{"compound": "LiPt₂Te₃", "space_group": "P-3m1", "method": "r2SCAN+rVV10", "shear modulus [GPa]": 18, "Young's modulus [GPa]": 47}
{"compound": "Bi₂₃ScGe₂O₄₀", "space_group": "P1", "method": "r2SCANh", "calculated band gap [eV]": 3.71}
{"compound": "Cd₃BeS₄", "space_group": "Pmn2₁", "system": "carriers: holes", "method": "HSE06 with spin-orbit coupling where it matters, averaged at 300 K, over all directions", "mean hole mass in HSE06 [mₑ]": 0.91}
{"compound": "(0001) Ti₈C₅ surface", "space_group": "R-3m", "method": "r2SCAN", "surface energy [J/m²]": 2.59}
{"compound": "SrPtCd₂", "space_group": "Cmcm", "method": "r2SCAN+rVV10", "magnetic moment [μB per atom]": 0.00}
{"compound": "Cu2CdSiTe2S2", "space_group": "Fmm2", "system": "(010) surface", "method": "r2SCAN+rVV10", "surface energy [J/m²]": 0.65}
{"compound": "(100) C15 HfW₂ surface", "space_group": "Fd-3m", "method": "r2SCAN", "surface energy [J/m²]": 3.50}
{"compound": "(001) SrAu₂SnS₄ surface", "space_group": "C222₁", "method": "r2SCAN", "surface energy [J/m²]": 0.32}
{"compound": "Nd3MnBi5", "space_group": "P63/mcm", "method": "r2SCAN+rVV10", "remark": "4f moments left out", "largest atomic moment [μB]": 4.16, "magnetisation [T]": 0.17, "size of the spin polarisation at Fermi level [%]": 30, "lead of parallel spins over the best other order [meV per magnetic atom]": 40}
{"compound": "(100) Pb₁₅CoS₄₈ surface", "space_group": "Cm", "method": "r2SCAN+rVV10", "surface energy [J/m²]": 0.27}
{"compound": "ScMg₂Cu", "space_group": "I4/mmm", "method": "r2SCAN", "formation energy [eV per atom]": -0.13}
{"compound": "Ti3Zn3N", "space_group": "Fd-3m", "system": "(111) surface", "method": "r2SCAN", "surface energy [J/m²]": 1.93}
{"compound": "Sr₇Mn₆O₁₉", "space_group": "C2/m", "method": "r2SCAN", "magnetic moment [μB per atom]": 0.00}
{"compound": "LaY17Bi6O36", "space_group": "P1", "method": "r2SCANh", "calculated band gap [eV]": 3.75}
{"compound": "(010) Mg₂WO₅ surface", "space_group": "Cmcm", "method": "the study of adsorption in HSE06 (starting from r2SCAN's structures)", "adsorption energy of H by HSE06 [eV]": -0.12}
{"compound": "SrBrCl", "space_group": "Pnma", "method": "HSE06", "calculated band gap [eV]": 5.91}